First-principles data

hexagonal GaN, +2% strain along [1-100], no Poisson relaxation
functional: WC
theoretical direct band gap: 1.645 eV
observed: unstrained GaN (2H, P63mc): band gap 3.39 eV (300 K)

PtTe2, sheet, +1.5% uniaxial strain along a shortest lattice vector
functional: GGA-PBE
CBM depth below vacuum: 4.1 eV

Mo<sub>2</sub>CoNiSi<sub>2</sub> (R-3m)
functional: r²SCAN
remark: doubtful: it includes the strain energy of another functional's geometry
heat of formation: 0.1 eV/atom

ferroelectric LiNbO<sub>3</sub>, -1.5% biaxial strain parallel to (0001)
functional: HSE
theoretical direct band gap: 4.962 eV
observed: unstrained LiNbO3 (R3c): smallest direct gap 3.9 eV (single crystal, 298 K, direct transition)